Computed values

r2SCAN gives an O atom (neighbours Zn at 1.86 Å (which has 3 O), In at 2.03 Å (4 O), In at 2.19 Å (6 O); 2.82 Å from the defect) at an O vacancy (charge +2; the missing O was bonded to 2 In and 1 Ga; nearest metals In at 2.4 Å, In at 2.5 Å, Ga at 2.9 Å, Ga at 3.0 Å and Zn at 3.1 Å) in amorphous InGaZnO4 with a low mass density of 5.53 g cm⁻³ (remark: not checked against measurements; a learned potential made the glass; without the cell's charged background, about 0.2 eV higher per unit of positive charge; with the core hole its sign may differ) an initial-state O 1s core-level shift (CLS) from the mean O binding energy in the defect-free film of 0.59 eV and an initial-state O 1s core-level binding energy shift relative to the same atom in the defect-free structure of 0.59 eV.

ωB97M-V//r²SCAN+rVV10 predicts that the reaction MoO2Br2 → MoO2Br* + Br* at a full inhibitor layer of acetylacetone (enol) (bound by Hacac + OH* → C5H7O2* + H2O; 3.6 per nm²), less one molecule per cell, on amorphous Al2O3 film surface with an areal OH density of 7.2/nm² (1.11 nm² supercell) (remark: not checked against measurements; from a constrained structure, not a true saddle; one patch of a glass that a learned potential made; the slab has a lower form) has a transition-state energy referenced to the reactants at infinite separation of -0.11 eV and an activation barrier from the adsorbed state of 1.14 eV.

a collision-limit estimate on CCSD(T)//PBE0-D3(BJ) predicts that the gas-phase reaction TaCl4(OiPr) → TaCl4 + OiPr (remark: not checked against measurements) has an upper bound on log10(k∞/s⁻¹) at 200 °C of -26.3, an upper bound on log10(k∞/s⁻¹) at 300 °C of -18.3 and an upper bound on log10(k∞/s⁻¹) at 400 °C of -12.6.

r2SCAN predicts that an O atom (bonded to 2 In and 1 Ga; 3.56 Å from the defect) at an O vacancy (charge +2; the missing O was bonded to 2 In and 1 Ga; nearest metals Ga at 2.2 Å, In at 2.5 Å, In at 2.6 Å, Ga at 3.1 Å and In at 3.4 Å) in amorphous In-Ga-Zn oxide (In:Ga:Zn = 1:4:1) (remark: not checked against measurements; a learned potential made the glass; without the cell's charged background, about 0.2 eV higher per unit of positive charge; with the core hole its sign may differ) has an initial-state O 1s core-level shift (CLS) from the mean O binding energy in the defect-free film of -0.44 eV and an initial-state O 1s core-level binding energy shift relative to the same atom in the defect-free structure of 0.22 eV.

r²SCAN+rVV10 on rev-vdW-DF2 geometries gives an ordered monolayer of the sulfonic acid C18H38O3S (R-SO3H → RSO3* + ½ H2, R = octadecyl) on pristine (111) facet of Cu (remark: this kind of calculation missed its lab check) a surface density that minimises the energy per adsorbed molecule (3.64, 4.55 and 5.21 compared) of 4.55 molecules/nm².

B2GP-PLYP-D3(BJ)//ωB97X-D3(BJ) gives the gas-phase dissociative ionization e⁻ + Sc(vinyl)Cl2 → ScCl2⁺ + C2H3 + 2 e⁻ (remark: not checked against measurements) a thermodynamic energy threshold E_thr at 0 K of 10.71 eV.

rev-vdW-DF2 predicts that the elementary step CHCH(CH)O* + O* → CHCH(C)O* + OH* on Ir(211) has a carbon-hydrogen distance in the activated complex (bond being broken) of 1.38 angstrom, a r(H···O) of the newly forming bond in the transition structure of 1.25 angstrom, an absolute value of the transition-state imaginary frequency, frozen slab of 1556 cm⁻¹, a q_ads(TS), net Bader charge of -1.34 e and a zero-point vibrational energy correction to the forward reaction barrier of -0.15 eV.

PBE0-D3(BJ)//ωB97X-D3(BJ) predicts that oxygen atom transfer between RhCl(CO)2 and N2O to give RhOCl(CO)2 and N2 in the gas phase (remark: the same calculation in ωB97M-V missed its lab check on activation energies) has an enthalpic barrier at 298 K from infinitely separated reactants along the singlet reaction path of 131.8 kJ mol⁻¹.

r²SCAN with HSE06 band edges predicts that As on N's site in α-Si3N4 (P31c) (on the 6c site with 3 Si neighbours at a mean 1.73 Å) (remark: such peaks were too low in GaN) has a PL peak position for radiative electron capture by the +1 charge state of 3.99 eV.

r²SCAN+rVV10 gives the etch step (*Ge)SiHF2 + H2O(g) → *GeH + SiHF2(OH)(g) (H2O breaking the last Si-Ge back bond) on Ge(111) with a single hydrogen atom chemisorbed on each first-layer germanium atom (1.25 nm² surface cell) (remark: its k-points omit Γ, so the gap may be too wide) a slab LUMO energy vs. vacuum after reaction, with any gas-phase product removed of -3.20 eV.

ωB97M-V//r²SCAN+rVV10 gives the reaction HCOOH → O2CH* + H* (by O-H scission, opening one of the surface's Si-O bonds) on SiOCH, modeled as methylated amorphous SiO2 with 2.8 Si-CH3 and 1.4 OH per nm² (1.45 nm² supercell) (remark: r2SCAN+rVV10 missed its lab check on barriers; one patch of a glass that a learned potential made; the slab may have a lower form) an activation barrier from the adsorbed state of 1.69 eV and a transition-state energy referenced to the reactants at infinite separation of 0.92 eV.

harmonic transition-state theory on optB88-vdW//rev-vdW-DF2 gives the reaction NH3* + O* → NH2* + OH* on Ru(0001) precovered with 7.9 O per nm² (1.02 nm² cell) (remark: the same calculation in rev-vdW-DF2 missed its lab check on clean surfaces' barriers; no saddle was found on the path) a log10 of the reverse rate constant in s⁻¹ at 300 °C, per site at unit coverages of 10.9.

LAK predicts that NiYSi3 (Cmmm) (crystal structure from r2SCAN, cell edges a, c, b in order of increasing length) has a (ρ₀λ)_a, constant mean free path of 14.9 ×10⁻¹⁶ Ω m², a (ρ₀λ)_b, constant mean free path of 50.7 ×10⁻¹⁶ Ω m², a c-axis ρ₀λ figure of merit in the constant-mean-free-path approximation of 16.1 ×10⁻¹⁶ Ω m² and a ρ×λ figure of merit (constant mean free path, from the isotropic average of the conductivity tensor) of 20.2 ×10⁻¹⁶ Ω m².

RPBE + harmonic transition-state theory on rescaled r²SCAN geometries and vibrations predicts that migration of the chlorine interstitial in AlMo3 (Pm-3n) (remark: not checked against measurements; most of the impurity would be trapped at vacancies, so a measured diffusivity would be lower) has a log10 diffusivity (m²/s, T = 100 °C) of -10.5, a log10 diffusivity (m²/s, T = 400 °C) of -8.7, a log10 diffusivity (m²/s, T = 800 °C) of -7.9, an effective activation energy of diffusivity, −kB d(ln D)/d(1/T), at 400 °C of 0.30 eV and a common logarithm of the diffusion frequency factor D₀ in m²/s at 400 °C of -6.4.

rev-vdW-DF2 on r²SCAN+rVV10 geometries gives single W atom on S-deficient freestanding monolayer 1H-WS2, two neighbouring S atoms removed from the top surface (remark: the same calculation in r2SCAN+rVV10 missed its lab check) a maximum binding energy over all sites, relative to the free atom (positive = bound) of 5.90 eV, a penetration transition-state energy vs. free atom of -2.54 eV, an energy change from an adatom on the pristine sheet to the most stable site of -4.28 eV and a transition-state energy for passing through the sheet, relative to an adatom on the pristine sheet of -0.92 eV.

ωB97M-V//ωB97X-D3(BJ) gives the gas-phase reaction e + V(SH)3 → SH⁺ + V(SH)2 + 2e (remark: not checked against measurements) a thermodynamic energy threshold E_thr at 0 K of 13.11 eV.